Calculated properties

compound, space group, case, method, remark, initial-state N 1s core-level binding energy shift relative to the pristine crystal for an atom 3.0 Å from the defect center [eV]
h-BN, P6₃/mmc, "complex formed by boron-site aluminum and a nitrogen-on-boron antisite defect, defect charge 0, lattice constants taken from experiment", r2SCAN, such values missed their lab check, 1.43